[r2SCAN+rVV10] SnMnNa2Se4 in I-4 (remark: doubtful: it relaxed to a cell whose proportions differ from the given one's by over 8%): maximum spin magnetic moment on a single atom = 4.388 μB